Computed values

| Formula | System | Method | Remark | Calculated band gap (at the transition state) [eV] |
|---|---|---|---|---|
| ferroelectric orthorhombic (Pca2_1) HfO₂ with 3.12% uncompensated oxygen vacancies (per O site) | stress-free Hf₃₂O₆₂ supercell, uniform polarization switching with interchange of the polar and nonpolar layers | HSE06 on r2SCAN+rVV10 geometries | another path to the same state is lower | 2.29 |